WCrBiO6 (P4_2nm, No. 102) was studied in r2SCAN+U, where its rms displacement at 298 K (O, c) equals 0.080 Å and its rms displacement at 298 K (O, perpendicular to c) equals 0.092 Å.
Within HSE06 with spin–orbit coupling, holes in matlockite-type PbIF is found to have a Seebeck coefficient at 600 K (doping 1e+18 per cm³) of 665 μV/K, a Seebeck coefficient at 600 K (doping 1e+19 per cm³) of 469 μV/K, a Seebeck coefficient at 600 K (doping 1e+20 per cm³) of 286 μV/K and a Seebeck coefficient at 600 K (doping 1e+21 per cm³) of 150 μV/K.